First-principles data

- polar orthorhombic (Pca21) Hf0.5Zr0.5O2 with La on 12.5% of the cation sites, Ti on 6.25% of the cation sites and compensating vacancies on 3.12% of the O sites, stress-free, one quasi-random Hf13Zr13La4Ti2O62 cell, single domain, axis 1 the long one and 3 along the polarization as counted from fluorite: HSE06 (remark: not checked against measurements) e31 -0.66 C/m2, e32 -0.61 C/m2, e15 0.07 C/m2, e24 0.68 C/m2
- polar orthorhombic (Pca21) ZrO2 with Mg on 3.12% of the cation sites, compensating vacancies on 1.56% of the O sites and uncompensated vacancies on 3.12% of the O sites, stress-free, one quasi-random Zr31MgO61 cell, single domain, axis 1 the long one and 3 along the polarization as counted from fluorite: r²SCAN+rVV10 (remark: not checked against measurements) e31 -0.77 C/m2, e32 -1.41 C/m2, e15 0.00 C/m2, e24 0.97 C/m2